Formula & Case & Theory & Remark & Isotropic ²⁹Si hyperfine coupling a [MHz] & Axial ²⁹Si hyperfine coupling b (A∥ = a + 2b) [MHz] \\
\hline
alpha-quartz SiO2 & complex of a nitrogen substitutional on oxygen and an interstitial lithium atom, charge +1, spin 1/2, about C1 symmetry, nucleus: Si with 3 O at 1.60 to 1.61 Å and 1 N at 1.73 Å, 1.73 Å from the atom with the most spin & r²SCAN on HSE06 geometries & the isotropic part lacks core polarization & 37.3 & -0.55 \\